{"formula": "ordered Cs0.75Rb0.25MgBi", "sg": "I4mm", "xc": "MACE-MPA-0 (machine-learned potential)", "formation enthalpy [eV/atom]": -0.5}